Simulation summary

r2SCAN gives a neutral K vacancy in K2SrNiN6O12 (space group Fm-3) (44-atom cell) a net μ_spin per cell of 2.999 Bohr magnetons and a highest spin magnetic moment among all atomic sites of 1.189 Bohr magnetons.
HSE06+D3(BJ) predicts that a phosphorus atom occupying a selenium lattice site (site 4 of 5) in Hf4ZrS5Se5 (space group #156) (1 in 15) (remark: doubtful) has a net μ_spin per cell of 0.000 Bohr magnetons and a highest spin magnetic moment among all atomic sites of 0.000 Bohr magnetons.
PBEsol gives a tellurium atom occupying a tantalum lattice site in orthorhombic lanthanum tantalate (1 in 4) (remark: doubtful: the moment doesn't fit the electron count, so bands are partly filled on this k-mesh) a net μ_spin per cell of 0.501 Bohr magnetons and a highest spin magnetic moment among all atomic sites of 0.081 Bohr magnetons.
LDA gives a neutral missing bromine atom in PdSe6Br2 (space group #2) (27-atom cell) a net μ_spin per cell of 1 Bohr magnetons and a highest spin magnetic moment among all atomic sites of 0.383 Bohr magnetons.